Task: estimate the r2SCAN+rVV10 result for fluorinated bixbyite Y$_{2}$O$_{3}$(111) (3.1 bridging F/nm²) after adsorption of 0.5 HF/nm² (cell area 1.94 nm²) (remark: from a provisional projection).
Answer: mean F-Y ICOHP (added F bonded to 4 Y, with at least one of those over 0.6 Å above it) -2.36 eV and mean F-Y bond order ICOBI (added F bonded to 4 Y, with at least one of those over 0.6 Å above it) 0.23

Q: What does r2SCAN+rVV10 on rescaled rev-vdW-DF2 geometries give for outward diffusion of C at the ferromagnetic Ni(111) surface (2.1 C atoms/nm², from its most stable site 2.15 to 4.3 Å deep to that up to 2.15 Å deep) (remark: the same calculation in rev-vdW-DF2 missed its lab check)?
A: The overall barrier (without zero-point energy) is 2.01 eV.

Q: What does r2SCAN+rVV10 give for the band of the rock of CH3 bonded to C (mixed with the skeletal bend at Al bonded to C and three O; the 4th highest in wavenumber of 4 such; one mode per cell) at the reacting site before the step O-AlMe(OiPr)* + H2O → O-Al(OH)(OiPr)* + CH4 (earlier: AlMe2(OiPr) monomer binds at O-H and loses Me as CH4) on amorphous InGaZnO4 with 6.9 OH per nm² (1.2 nm² cell) (remark: one small patch, and a learned potential made the glass)?
A: The share of the named motion in the band is 20 %.

Task: estimate the RPBE on r2SCAN geometries result for vacancy-assisted hafnium migration in TiRu (Pm-3m, cubic) (from substitutional Hf on the Ru sublattice plus an Ru vacancy, the most stable pair having Hf on an Ti site) (remark: not checked against measurements; a structure wasn't relaxed in its final electronic state; an upper bound; activation energies built on it missed their lab check).
Answer: migration barrier (in all three dimensions) 4.22 eV and top of the highest hop in which the guest moves (above the lowest guest-vacancy pair) 1.64 eV

Q: What does PBEsol + Landauer transport give for Mn in fcc Ir (at the Σ3 (111)[1-10] coherent twin STGB) (sitting substitutionally on Ir positions, solute excess counted as 1.3 solute atoms per nm²) (remark: the same calculation in r2SCAN missed its lab check on pure metals' clean boundaries; what a magnetic solute adds depends strongly on the functional; may not be converged)?
A: The specific resistance of one spin channel alone (spin up) is 0.257 fΩ m² and the specific resistance of one spin channel alone (spin down) is 0.358 fΩ m².

Q: What does LC-ωPBE-D3(BJ)/SMD//B3LYP-D4 give for Hf-N bond breaking by aqueous HCl etchant on surface-oxidized Hf nitride (surface cluster model HfF$_{3}$-NH$_{2}$) (3 additional explicit water molecules, 1 M preassociated etchant, incoming ligand binds to the metal first) (remark: this method missed its lab check; the change with temperature is unreliable; the metal has fewer neighbors than in many solids, so may react far more easily than its film; the metal may hold too few waters; ωB97M-V's barriers on metals are below measured ones)?
A: The log10 of the Eyring rate per bond in s⁻¹ (80 °C, 1 mol/L of preassociated etchant) is 5.7.

Q: What does r2SCAN ΔSCF on HSE06 geometries give for a Zn atom (bonded to 4 O at 1.90 to 2.12 Å; 2.1 Å from the defect's centre; 5.5 Å into the amorphous In3GaZn2O8 from the interface) at an O vacancy (charge +2; 4.0 Å into the amorphous In3GaZn2O8 from the interface) in a stack of a-HfO$_{2}$/a-In$_{3}$GaZn$_{2}$O$_{8}$ stack (remark: atoms' shifts narrowly missed their lab check; one small model of the interface; atoms move off their sites; the defect has rebonded away from its first site)?
A: The core-level Zn 2p binding-energy shift (relative to the mean line inside the amorphous In3GaZn2O8 without the defect) is 0.58 eV.

Task: estimate the LAK on r2SCAN geometries result for an O atom (neighbours Ga at 1.89 Å (which has 4 O), Ga at 1.92 Å (5 O), Zn at 1.92 Å (4 O); H at 2.25 Å; 2.25 Å from the defect) at interstitial H (charge -1; as H on metal; nearest metals Ga at 1.6 Å, Ga at 1.7 Å, Ga at 2.8 Å, Ga at 3.0 Å and Ga at 3.1 Å) in amorphous Ga-Zn oxide (Ga:Zn = 5:1) (remark: such values missed their lab check; a learned potential made the glass; usually not the lowest form at this charge).
Answer: quadrupole coupling C_Q of ¹⁷O 5.13 MHz and field-gradient asymmetry η 0.60